First-principles data

O interstitial near the amorphous HfO₂/amorphous Al₂O₃ interface, 0.9 Å into the amorphous HfO2 from interface 1, bonded to 1 Hf + 1 O at charge +2, bonded to 2 Al + 1 Hf at charge -2; HISS (remark: one site in one model; includes a wider rearrangement of the stack; not converged with the cell's size; the same calculation in HSE06 missed its lab check); E(+2/+1) − EV, with EV of amorphous HfO₂ 1.44 eV; E(+1/0) − EV, with EV of amorphous HfO₂ 2.17 eV
an O vacancy with added Cl near the interface of amorphous HfO2 on amorphous SiO2, 2.7 Å into the amorphous HfO2 from interface 1; r²SCAN (remark: one site in one model; the glass itself may hold the carrier; the same calculation in HSE06 missed its lab check); E(+1/0) − EV, with EV of amorphous HfO₂ 3.68 eV; E(0/-1) − EV, with EV of amorphous HfO₂ 4.06 eV; E(-1/-3) − EV, with EV of amorphous HfO₂ 4.23 eV